scalar-relativistic r2SCAN run on Te–Te pair (neutral atoms, isolated), lowest electronic state found, unrestricted calculation finished: expectation value of S² (2.4 Å apart) = 2.01
PBEsol at r2SCAN's lattice run on 4H-carborundum, vacancy–F complex (Va_{Si}–F_{C}), 4H, q = -3, C1 defect symmetry finished: bond length F-Si (at the defect) = 1.642 Å
r2SCAN run on sapphire (aluminum(III) oxide), H–Cl complex (H_{i}–Cl_{O}), charge 0, C1 symmetry, local vibrational mode: the highest of 3, an asymmetric Al-H-Al stretch finished: share of the mode's kinetic energy (on the defect's H) = 0.98, angle of the motion from the c axis (for the defect's H) = 1 degrees
HSE06+rVV10 on r2SCAN+rVV10 geometries run on one Sn atom on free-standing monolayer 1T-HfS2 with one S vacancy in the upper face (remark: not checked against measurements; assumes that the spin changes freely) finished: barrier to pass through the sheet from where it lands (from above) = 3.85 eV, barrier to pass through the sheet from where it lands (from below) = 2.39 eV
ωB97M(2) with measured sublimation enthalpies and rev-vdW-DF2's formation energy of the solid run on the reaction 1/2 [CoCl2]2(g) + 3 SiH3N(CH3)2(g) → CoSi2(s) + 3 CH3NCH2(g) + SiCl2(g) + 6 H2(g) (remark: the same calculation in ωB97M-V missed its lab check) finished: reaction enthalpy at 298 K = 2.28 eV
ωB97M-V/C-PCM//B3LYP-D4 run on H2SO4-promoted aqueous-phase hydrolysis of the Si-O linkage in the SiF3-OSi(OH)3 cluster representing SiO2, 3 extra explicit H2O, [preassociated etchant] = 1 M, associative mechanism (remark: this method missed its lab check) finished: Gibbs energy of the product complex relative to the separated reactants (25 °C) = 38.0 kJ/mol
HSE06 run on monoclinic hafnium(IV) oxide (#14), vacant Hf site (Va_{Hf}), total magnetic moment 1 μB for q = +1 and 0 μB for q = 0 (remark: the same atoms are lower as another defect) finished: mass-weighted displacement ΔQ between the charge states (+1/0) = 3.16 amu^½ Å, largest displacement of an atom between the charge states (+1/0) = 0.20 Å
PBE0-D3(BJ)/SMD//B3LYP-D4 run on ring opening of SiF2O(SiH2O)2, a cluster model of strained SiO2, by HF2⁻ in aqueous solution at the Si–O bond of SiF2-O, associative pathway, 3 additional explicit waters, etchant concentration 1 mol/L (remark: this method missed its lab check) finished: Gibbs energy of the third intermediate relative to the separated reactants (adduct, 25 °C) = 17.2 kJ/mol, Gibbs energy of the fourth transition state relative to the separated reactants (Si-O breaks and H transfer, 25 °C) = 21.5 kJ/mol, Gibbs energy of the product complex relative to the separated reactants (25 °C) = -28.6 kJ/mol